First-principles data

amorphous InGaZnO4 (cooled at 3 K/ps), O atom (bonded to 2 In, 1 Ga and 1 Zn at 1.86 to 2.30 Å), defect-free, quenched sample 7 / LAK on r²SCAN geometries (remark: such values missed their lab check; a learned potential made the glass) / quadrupole coupling C_Q of ¹⁷O: -2.03 MHz